ScNiGa2 (space group Cmcm), (001) surface, 6.4 Å film by HSE06 => density of states within about 0.2 eV of the Fermi level 0.541 states/eV per atom
AuRbS2(100) (space group P4/mbm, tetragonal), 15.3 Å thick by PBEsol => ionization energy 5.32 eV
NiAs-type MgSe (space group P63/mmc), (11-20) surface, 11.5 Å film by HSE06 => theoretical smallest direct gap 3.171 eV; vs expt.: bulk MgSe (zincblende, F-43m): band gap 4.0 eV
W2P3(100) (space group C2/m, monoclinic), 10.4 Å thick by HSE12s => density of states within about 0.2 eV of the Fermi level 0.294 states/eV per atom
ceria (CeO2), (111)-oriented surface, 12.5 Å thick by PBEsol => electron affinity 4.37 eV; vs expt.: CeO2 (Fm-3m): electron affinity 4 eV (from conduction band minimum versus vacuum)
InPt2Sc3(101) (space group P4/mmm, tetragonal), 12.6 Å thick by PBEsol => density of states within about 0.2 eV of the Fermi level 0.665 states/eV per atom
MgSb2F8, 2D sheet by r2SCAN => electron affinity 1.18 eV
Pd6PtCr (space group P4/mmm, tetragonal), gallium at the platinum position, substituted fraction x = 1/4 by HSE06 => substitution energy -2.35 eV
InBr3 (space group C2/m, monoclinic), 2D sheet, 1-layer-thick film by PBEsol+D3(BJ) => theoretical smallest direct gap 3.050 eV
trigonal ZrLi2F6 by SevenNet-0 (machine-learned potential) => formation energy -3.36 eV per atom
Nb3Se (space group Pm-3n, cubic) by r2SCAN => density of states within about 0.4 eV of the Fermi level 0.512 states/eV per atom, shear modulus (Hill average) 80.90 GPa, Young's modulus (Hill average) 209.9 GPa, elastic constant C11 280.8 GPa, elastic constant C12 118.7 GPa, elastic constant C44 80.80 GPa
TlLiSe2(110) (space group I-42d, tetragonal), 10.5 Å thick by PBEsol => ionization energy 5.91 eV